Simulation summary

NaAgSb₂ in Pna2₁, temperature: 300
functional: derived from AMSET without the carriers' screening of phonons (r2SCAN's bands fitted to HSE06's, with spin-orbit coupling), and from the phonons' Boltzmann equation (r2SCAN)
ZT_max (n-type, T = 900 K, κph scaled from 300 K): 3.33